GaPd in Pm3̄m was studied in rev-vdW-DF2, where its Poisson's ratio (Hill average) equals 0.416, its longitudinal speed of sound in a polycrystal equals 4.205 km/s, its transverse speed of sound in a polycrystal equals 1.591 km/s and its elastic Debye temperature equals 217.9 K.

BiCaCu in F4̄3m was studied in PBEsol, where its Poisson's ratio (Hill average) equals 0.242, its longitudinal speed of sound in a polycrystal equals 3.708 km/s, its transverse speed of sound in a polycrystal equals 2.164 km/s and its elastic Debye temperature equals 248.7 K.